r2SCAN run on VFe2Pt8 [C2/m] finished: average Bader charge of V = 1.42 e, average Bader charge of Fe = 0.94 e, average Bader charge of Pt = -0.41 e
r²SCAN+rVV10 run on ReBr5 (rhenium pentabromide) [P-1] finished: average Bader charge of Re = 1.53 e, average Bader charge of Br = -0.31 e
r²SCAN+U run on Mn2FeWO6 [P1] finished: average Bader charge of Mn = 1.55 e, average Bader charge of Fe = 1.51 e, average Bader charge of W = 3.17 e, average Bader charge of O = -1.30 e
r²SCAN+rVV10 run on C8H11Cl2CuN2 [P-1] finished: average Bader charge of N = -1.31 e, average Bader charge of H = 0.16 e, average Bader charge of Cu = 0.72 e, average Bader charge of C = 0.19 e, average Bader charge of Cl = -0.70 e